First-principles data

Q: What does r²SCAN give for BiCaCsF6 [Imma]?
A: The average volume per atom is 23.0 Å^3/atom.

Q: What does r²SCAN give for PdRhZn2 [P4/mmm]?
A: The Im ε_inter at ħω = 3 eV is 11 and the Im ε_inter at ħω = 5 eV is 5.0.

Q: What does r²SCAN give for Bi2IrSc5 [Pnma]?
A: The magnetization is 0.056 T and the degree of spin polarisation at the Fermi energy is 22 %.

Task: estimate the r2SCAN+rVV10 result for BiCs5O [Immm].
Answer: shortest Cs–O distance 2.72 Å and shortest Cs–Bi distance 4.05 Å